1. amorphous InGaZnO4, Zn atom (bonded to 4 O at 1.93 to 2.05 Å), defect-free, quenched sample 8: LAK on r²SCAN geometries (remark: such values missed their lab check; a learned potential made the glass) ⁶⁷Zn C_Q -23.3 MHz